First-principles data

Ru(0001) with a quarter monolayer of atomic oxygen adsorbed at hcp hollows in a (2×2) arrangement, surface Ru atom (bonded to H and 9 Ru; 1.2 Å below the adsorbate-free surface's top heavy atom; one of 2 alike) beside reacted AsH3 (split into As (on Ru) and 3 × H (on Ru)), adsorbed at an areal density of 0.99/nm² by r2SCAN ΔSCF on r2SCAN+rVV10 geometries (remark: its lab check passed, but had no case like this; other products may be lower) -> Ru 3d5/2 binding energy (referenced to the Fermi level, calibrated to one measured line) 279.53 eV, binding energy offset of the ruthenium 3d5/2 photoemission peak from the substrate's own peak -0.47 eV, ΔBE_initial(Ru 3d5/2) vs. substrate peak -0.39 eV, final-state contribution to the Ru 3d5/2 core-level shift relative to the substrate peak -0.08 eV